Simulation summary

| formula | space group | system | functional | remark | result |
|---|---|---|---|---|---|
| Ni2Al3 | P-3m1, no. 164 | Zn diffusion via vacancies, substitutional on the Al site, paired with V_Al | r2SCAN | not checked against measurements; an upper bound; activation energies built on it missed their lab check | barrier to migration parallel to the (001) plane 0.78 eV; upper limit on the migration energy for diffusion in all three dimensions 1.10 eV; energy of the highest solute–vacancy exchange transition state above the lowest-energy solute–vacancy pair 0.63 eV |
| cubic yttrium oxide | Ia-3, no. 206 | vacancy-assisted diffusion of substitutional Fe on Y sites, path: the lowest for long-range travel, charge -3 | PBEsol | not checked against measurements | activation energy for migration 2.25 eV |
| HfC (hafnium carbide) | Fm-3m, no. 225 | interstitial Ti diffusion | optB86b-vdW on r2SCAN geometries | not checked against measurements | 3D migration barrier 1.71 eV; solution energy at the highest saddle point, relative to bulk Ti 8.86 eV |
| TaB2 (tantalum diboride) | P6/mmm, no. 191 | Bi diffusion via vacancies, substitutional on the Ta site, paired with V_Ta | RPBE on r2SCAN geometries | not checked against measurements; activation energies built on it missed their lab check | barrier to migration parallel to the (001) plane 5.66 eV; upper limit on the migration energy for diffusion in all three dimensions 7.13 eV; energy of the highest solute–vacancy exchange transition state above the lowest-energy solute–vacancy pair 2.26 eV |
| diffusion of the interstitial O along the coincidence interface of tetragonal MoSi2(110) with Ru(0001) | - | 7:19 coincidence cell, rotation angle 4.2°, Ru strained by 1.6% and 1.3% | r2SCAN | this method missed its lab check; an idealized interface | Em along [-111] 1.31 eV; in-plane diffusion barrier ⊥ [-111] 1.31 eV; lowest-direction migration energy relative to bulk 0.45 eV; migration barrier in the easiest direction minus the bulk's, plus the segregation energy -1.32 eV |
| Zr | P63/mmc | Cd migration by the vacancy mechanism, on Zr's site, paired with a vacancy of Zr | PBEsol on r2SCAN geometries | not checked against measurements | barrier to migration parallel to the (001) plane 0.78 eV; upper limit on the migration energy for diffusion in all three dimensions 0.85 eV; energy of the highest solute–vacancy exchange transition state above the lowest-energy solute–vacancy pair 0.78 eV; vacancy–solute binding energy, positive for attraction 0.06 eV |
| Ta4N5 | I4/m, no. 87 | interstitial Au diffusion | optB86b-vdW on r2SCAN geometries | not checked against measurements; a lower, disordered structure isn't counted | Em along [001] 4.16 eV; upper limit on the migration energy for diffusion in all three dimensions 4.61 eV; solution energy at the highest saddle point, relative to bulk Au 10.02 eV |
| Si2N2O (disilicon dinitride oxide) | Cmc21, no. 36 | interstitial P diffusion, path: the lowest for long-range travel along one line, charge +1 | PBEsol | not checked against measurements | activation energy for migration 0.83 eV; activation volume for migration (positive when the barrier increases with pressure) 0.7 Å³; strain derivative of the migration barrier for biaxial strain in the (001) plane (tensile positive) -5 meV/%; strain sensitivity of the diffusion (migration) barrier, ∂Em/∂ε, uniaxial stress along [100], tension positive 24 meV/% |
| Os (osmium) | P63/mmc, no. 194 | Zn diffusion via vacancies, substitutional on the Os site, paired with V_Os | optB86b-vdW on r2SCAN geometries | not checked against measurements | barrier to migration parallel to the (001) plane 2.91 eV; upper limit on the migration energy for diffusion in all three dimensions 2.97 eV; energy of the highest solute–vacancy exchange transition state above the lowest-energy solute–vacancy pair 0.92 eV; vacancy–solute binding energy, positive for attraction 0.41 eV |
| NiSi2 (nickel disilicide) | Fm-3m, no. 225 | Rh diffusion via vacancies, substitutional on the Ni site, paired with V_Ni | optB86b-vdW on r2SCAN geometries | not checked against measurements; an upper bound; activation energies built on it missed their lab check | 3D migration barrier 3.69 eV; energy of the highest solute–vacancy exchange transition state above the lowest-energy solute–vacancy pair 3.32 eV |
| AuAl2 | Fm-3m | Pd migration by the vacancy mechanism, on Al's site, paired with a vacancy of Al | RPBE on r2SCAN geometries | not checked against measurements; activation energies built on it missed their lab check | 3D migration barrier 1.08 eV; energy of the highest solute–vacancy exchange transition state above the lowest-energy solute–vacancy pair 1.08 eV |
| diffusion of the pair of substitutional Co and a vacancy on Si sites along the (114)[1-10] symmetric tilt grain boundary in C11b MoSi2 | - | - | PBEsol | not checked against measurements | Em along [1-10] 2.05 eV; lowest-direction migration energy relative to bulk 1.48 eV |
| MoC | P-6m2 | Os migration by the interstitial mechanism | optB86b-vdW on r2SCAN geometries | not checked against measurements | barrier to migration parallel to the (001) plane 1.62 eV; upper limit on the migration energy for diffusion in all three dimensions 3.55 eV; solution energy at the highest saddle point, relative to bulk Os 11.16 eV; energy of the true interstitial relative to the lowest-energy configuration, in which it occupies a host site 0.18 eV; diffusion barrier between interstitial sites, excluding paths that rest on a host atom's site 1.79 eV |
| TiSi2 (titanium disilicide) | Fddd, no. 70 | interstitial Cd diffusion, lattice constants ordered as a < b < c | RPBE on r2SCAN geometries | not checked against measurements | Em along [100] 0.93 eV; 3D migration barrier 1.05 eV; solution energy at the highest saddle point, relative to bulk Cd 5.27 eV |
| ZnO (zinc oxide) | - | interstitial Pt diffusion, path: the lowest for long-range travel within one plane, charge +1 | PBEsol | not checked against measurements | activation energy for migration 0.63 eV |
| BN | F-43m | V migration by the interstitial mechanism, path: the lowest for long-range travel, charge +2 | HSE06 | a change of spin could lower the barrier; not checked against measurements | activation energy for migration 1.96 eV |
| diffusion of the pair of substitutional W and a vacancy on Al sites in bulk Al3Sc | - | - | RPBE | the same calculation in r2SCAN missed its lab check | diffusion barrier 2.18 eV |
| MoP (molybdenum phosphide) | P-6m2, no. 187 | interstitial Na diffusion | r2SCAN | not checked against measurements | 3D migration barrier 0.87 eV; solution energy at the highest saddle point, relative to bulk Na 8.38 eV |
| anatase TiO2 | I41/amd | Fe migration by the interstitial mechanism, path: the lowest for long-range travel, charge +3 | HSE06 | not checked against measurements | activation energy for migration 0.80 eV; activation volume for migration (positive when the barrier increases with pressure) 0.3 Å³ |
| ZrB2 (zirconium diboride) | P6/mmm, no. 191 | Hf diffusion via vacancies, substitutional on the Zr site, paired with V_Zr | PBEsol on r2SCAN geometries | not checked against measurements; activation energies built on it missed their lab check | barrier to migration parallel to the (001) plane 6.34 eV; upper limit on the migration energy for diffusion in all three dimensions 8.50 eV; energy of the highest solute–vacancy exchange transition state above the lowest-energy solute–vacancy pair 6.34 eV |
| WC (tungsten carbide) | P-6m2, no. 187 | interstitial In diffusion | RPBE on r2SCAN geometries | not checked against measurements | barrier to migration parallel to the (001) plane 1.52 eV; solution energy at the highest saddle point, relative to bulk In 15.88 eV; energy of the true interstitial relative to the lowest-energy configuration, in which it occupies a host site 1.31 eV; diffusion barrier between interstitial sites, excluding paths that rest on a host atom's site 2.94 eV |
| diffusion of the pair of substitutional Mn and a vacancy on Al sites in bulk CsCl-type RhAl | - | - | RPBE | not checked against measurements | diffusion barrier 2.48 eV |
| cubic scandium oxide | Ia-3, no. 206 | vacancy-assisted diffusion of substitutional Fe on Sc sites, path: the lowest for long-range travel, charge -3 | PBEsol | not checked against measurements | activation energy for migration 2.25 eV |
| diffusion of the pair of substitutional Cl and a vacancy on Ru sites along the coincidence interface of RuAl(110) with Ti-terminated TiN(111) | - | domain-matched at 13:21 surface unit cells, 11.3° twist, TiN carrying strains of 1.7% and -1.2% | r2SCAN | this method missed its lab check; an idealized interface; a path might leave an antisite behind | Em along [001] 4.14 eV; Em along [1-10] 4.14 eV; lowest-direction migration energy relative to bulk 1.85 eV; migration barrier in the easiest direction minus the bulk's, plus the segregation energy -0.25 eV |